AgMo2O13P3 (P21/c) | HSE06 | theoretical band gap 2.84 eV